With r2SCAN, we obtain for the (10-10) surface of Ti2P (P-62m) (remark: on (10−10), next to Ti) an energy of dissociatively adsorbed H₂O with adjacent fragments, using the r²SCAN functional of -3.94 eV.

With r2SCAN, we obtain for the (11-20) facet of Mo₂VTi₂ (#166) (remark: on (11−20), O next to Ti and V, H to Mo, Ti and V) an energy of dissociatively adsorbed H₂O with adjacent fragments, using the r²SCAN functional of -3.48 eV.

With r2SCAN, we obtain for the (111) facet of InHg₃ (#221) (remark: on (111), O next to In, H to Hg and In) an energy of dissociatively adsorbed H₂O with adjacent fragments, using the r²SCAN functional of 0.89 eV.

Calculations on the (110) facet of Nb₅Sb₄ (#87) with r2SCAN (remark: on (110), next to Nb) yield an energy of dissociatively adsorbed H₂O with adjacent fragments, using the r²SCAN functional of -0.69 eV.

With r2SCAN, we obtain for the (11-20) facet of Mo₂TaTi₂ (#166) (remark: on (11−20), O next to Ta and Ti, H to Mo, Ta and Ti) an energy of dissociatively adsorbed H₂O with adjacent fragments, using the r²SCAN functional of -3.52 eV.

Calculations on the (01-1) surface of Mn6Ga29 (P-1) with r2SCAN (remark: on the first side of (01−1), O next to Ga and Mn, H to Mn) yield an energy of dissociatively adsorbed H₂O with adjacent fragments, using the r²SCAN functional of -1.04 eV.

Calculations on the (11-20) facet of AlTiHf (#164) with r2SCAN (remark: on (11−20), O next to Hf and Ti, H to Al, Hf and Ti) yield an energy of dissociatively adsorbed H₂O with adjacent fragments, using the r²SCAN functional of -2.95 eV.

With r2SCAN, we obtain for the (010) facet of Pt₃Nb (#59) (remark: on (010), O next to Nb, H to Pt) an energy of dissociatively adsorbed H₂O with adjacent fragments, using the r²SCAN functional of -1.51 eV.

Calculations on the (001) facet of Au₂Hf (#139) with r2SCAN (remark: on (001), O next to Au and Hf, H to Au) yield an energy of dissociatively adsorbed H₂O with adjacent fragments, using the r²SCAN functional of -0.03 eV.

Calculations on the (010) facet of AuGd (#63) with r2SCAN (remark: on (010), next to Gd) yield an energy of dissociatively adsorbed H₂O with adjacent fragments, using the r²SCAN functional of -2.54 eV.

Calculations on the (11-2) facet of Pt₇Ni₃ (#12) with r2SCAN (remark: on (11−2), O next to Ni and Pt, H to Pt) yield an energy of dissociatively adsorbed H₂O with adjacent fragments, using the r²SCAN functional of -0.52 eV.

With r2SCAN, we obtain for the (110) facet of TiNi₂Si (#225) (remark: on (110), O next to Ti, H to Ni and Ti) an energy of dissociatively adsorbed H₂O with adjacent fragments, using the r²SCAN functional of -2.31 eV.

With r2SCAN, we obtain for the (101) facet of MnGe₂ (#140) (remark: on (101), next to Ge and Mn) an energy of dissociatively adsorbed H₂O with adjacent fragments, using the r²SCAN functional of 0.05 eV.

With r2SCAN, we obtain for the (110) surface of Fe2Ni5Ga (Fmmm) (remark: on (110), next to Fe and Ni) an energy of dissociatively adsorbed H₂O with adjacent fragments, using the r²SCAN functional of -0.97 eV.

Calculations on the (100) facet of rocksalt TiC with r2SCAN (remark: on (100), O next to Ti, H to C) yield an energy of dissociatively adsorbed H₂O with adjacent fragments, using the r²SCAN functional of -0.50 eV.

With r2SCAN, we obtain for the (001) surface of Na3SnSb3 (Cm) (remark: on the second side of (001), O next to Na, H to Sb) an energy of dissociatively adsorbed H₂O with adjacent fragments, using the r²SCAN functional of -0.54 eV.

With r2SCAN, we obtain for the (010) facet of Ga₂Be₃Nb₃ (#63) (remark: on (010), next to Be and Nb) an energy of dissociatively adsorbed H₂O with adjacent fragments, using the r²SCAN functional of -2.92 eV.

Calculations on the (311) surface of C54 TiGe2 (Fddd) with r2SCAN (remark: on (311), O next to Ti, H to Ge) yield an energy of dissociatively adsorbed H₂O with adjacent fragments, using the r²SCAN functional of -1.29 eV.

Calculations on the (114) facet of Pd₇Co (#139) with r2SCAN (remark: on (114), O next to Co and Pd, H to Pd) yield an energy of dissociatively adsorbed H₂O with adjacent fragments, using the r²SCAN functional of -0.45 eV.

With r2SCAN, we obtain for the (201) surface of CeNiRu2B2 (Cmmm) (remark: on (201), O next to Ce and Ru, H to B and Ru) an energy of dissociatively adsorbed H₂O with adjacent fragments, using the r²SCAN functional of -1.91 eV.

Calculations on the (111) facet of L12 InPt₃ with r2SCAN (remark: on (111), O next to In and Pt, H to Pt) yield an energy of dissociatively adsorbed H₂O with adjacent fragments, using the r²SCAN functional of 0.12 eV.

With r2SCAN, we obtain for the (010) surface of Nd3BiTe2 (Cmmm) (remark: on the Nd2BiTe side of (010), next to Nd) an energy of dissociatively adsorbed H₂O with adjacent fragments, using the r²SCAN functional of -0.69 eV.

With r2SCAN, we obtain for the (001) facet of Mn₄N₃ (#139) (remark: on the MnN side of (001), O next to Mn, H to N) an energy of dissociatively adsorbed H₂O with adjacent fragments, using the r²SCAN functional of -0.15 eV.

Calculations on the (10-12) facet of Hg₂Li₇ (#164) with r2SCAN (remark: on (10−12), nearest to Li) yield an energy of dissociatively adsorbed H₂O with adjacent fragments, using the r²SCAN functional of -2.60 eV.